- gas-phase dissociative electron attachment e⁻ + Ti(NCO)(NMe2)3 → Ti(NCO)(NMe2)2 + NMe2⁻: B2GP-PLYP-D3(BJ)//ωB97X-D3(BJ) (remark: not checked against measurements) 0 K thermochemical threshold energy 3.19 eV
- gas-phase dissociative ionization e⁻ + Si(NH2)(OMe)3 → Si(NH2)(OMe)2 + OCH3⁺ (rearranged) + 2 e⁻: CCSD(T)//ωB97X-D3(BJ) (remark: not checked against measurements) 0 K thermochemical threshold energy 12.52 eV
- gas-phase dissociative ionization e⁻ + Hf(iPr)(NMe2)3 → Hf(NMe2)3 + iPr⁺ + 2 e⁻: PBE0-D3(BJ)//ωB97X-D3(BJ) (remark: not checked against measurements) 0 K thermochemical threshold energy 10.27 eV
- gas-phase dissociative ionization e⁻ + Nb(tBu)Cl4 → Nb(tBu)Cl3⁺ + Cl + 2 e⁻: B2GP-PLYP-D3(BJ)//ωB97X-D3(BJ) (remark: not checked against measurements) 0 K thermochemical threshold energy 9.96 eV
- gas-phase ion-pair formation e⁻ + AlCl(NMe2) → AlCl⁻ + NMe2⁺ (rearranged) + e⁻: CCSD(T)//ωB97X-D3(BJ) (remark: not checked against measurements) 0 K thermochemical threshold energy 7.52 eV
- the gas-phase dissociative electron attachment e⁻ + CuCp(OH) → CuCp + OH⁻: CCSD(T)//ωB97X-D3(BJ) (remark: not checked against measurements) 0 K thermochemical threshold energy 1.09 eV
- electron-attachment-induced cleavage of vapor-phase CrOCl4 into neutral CrOCl3 and the atomic chlorine anion: CCSD(T)//ωB97X-D3(BJ) (remark: not checked against measurements; some of this molecule's thresholds have a large triples correction) 0 K thermochemical threshold energy -3.05 eV
- gas-phase dissociative ionization e⁻ + Si(iBu)F3 → SiF3⁺ + iBu + 2 e⁻: CCSD(T)//ωB97X-D3(BJ) (remark: not checked against measurements) 0 K thermochemical threshold energy 13.32 eV